First-principles data

HSE06 hybrid DFT predicts that SiSn [P-6m2] (biaxially strained by -2% in the (0001) plane) has a calculated energy band gap of 0.6 eV.
DFT (PBEsol) predicts that SrGaAs [P3m1] (remark: doubtful) has an ε(0) of 26.
DFT (PBEsol) predicts that YTaB4 [P6/mmm] (on the lattice of YVB4) has a bulk resistivity × MFP, c direction of 28.96 10⁻¹⁶ Ω m².
optPBE-vdW predicts that AuRbH3 [I4/mmm] has a compression modulus of 16 GPa.
DFT (PBEsol) predicts that Ga3La2Eu [P4/mmm] has a S-wave velocity of the polycrystalline material of 1.940 km s⁻¹ and a θ_D from the mean sound velocity of 219.6 K.
SevenNet-l3i5 (machine-learned potential) predicts that Al2Ni3Ca [P6/mmm] has a VRH shear modulus G of 59.15 GPa, a Young's modulus (Voigt–Reuss–Hill average) of 151.6 GPa, an elastic stiffness c11 of 181.6 GPa, an elastic stiffness c12 of 63.43 GPa, an elastic stiffness c13 of 85.92 GPa and an elastic stiffness c33 of 219.3 GPa.
optB86b-vdW predicts that Co5AlTa2 [C222] has a density of electronic states g(E) within roughly 0.4 eV on either side of the Fermi level of 1.048 states/eV per atom, a DOS spin polarization near E_F of -24.36 % and a highest spin magnetic moment among all atomic sites of 0.886 Bohr magnetons.
BLYP predicts that BaIrPdO6 [P312] has a total magnetic moment per atom of 0.3 μB per atom.
r²SCAN+SOC predicts that RuGe [R-3m] (in the PtGe lattice) has a density of electronic states g(E) within roughly 0.2 eV on either side of the Fermi level of 1.256 states/eV per atom and an average electron speed at the Fermi level of 2.832 10⁵ m/s.
DD-r²SCANH gives wurtz-stannite Cu2MgSiSe4 a calculated minimum vertical band gap of 2.328 eV.
r2SCAN meta-GGA gives LiScBa2O4 [P4/mmm] an electron band mass of 0.59 m_e.
r2SCAN meta-GGA predicts that Sn2FeMn [Fm-3m] has a lowest zone-centre optic mode frequency (negative when imaginary) of -46.05 1/cm.